Within PBE, a neutral zinc-on-nickel antisite defect (Zn(Ni)) in beta1-NiZn (32-atom cell, Ni-rich growth conditions) is found to have a ΔE_f of 1.12 eV.
Within AM05, a neutral vacancy on the scandium sublattice (V(Sc)) in rock-salt ScN (32-atom cell, Sc-rich growth conditions) (remark: doubtful: it includes the strain energy of another functional's geometry) is found to have a ΔE_f of 9.74 eV.
A neutral B interstitial in MoPt2Si3 (space group Pmc21) (24-atom cell, from the pure elements) was studied in PBEsol, where its ΔE_f equals 1.93 eV.
Within r2SCAN, a neutral native carbon interstitial (C(i)) in Nb2AlC MAX phase (32 atoms per supercell, pure elements as reference) is found to have a ΔE_f of 0.86 eV.
A neutral N vacancy (next to 1 Ge and 3 Si) in SnGeSi4N8 (space group R3m) (28-atom cell, from the pure elements) was studied in PET-OMat-S (machine-learned potential), where its ΔE_f equals 2.99 eV.
Within PBEsol, a neutral vacancy on the oxygen sublattice (V(O)) (site 1 of 5) in MgZn4O5 (space group No. 8) (30 atoms per supercell, pure elements as reference) is found to have a ΔE_f of 3.75 eV.
A neutral vacancy on the aluminum sublattice (V(Al)) (next to 8 Al, 3 Nb and 1 Ti) in TiNbAl6 (space group No. 12) (24 atoms per supercell, pure elements as reference) was studied in r2SCAN, where its ΔE_f equals 2.99 eV.
Within MACE-MPA-0 (machine-learned potential), a neutral aluminum-on-zirconium antisite defect (Al(Zr)) (site 3 of 3) in Zr10Al6O (space group No. 162) (34 atoms per supercell, pure elements as reference) is found to have a ΔE_f of 0.04 eV.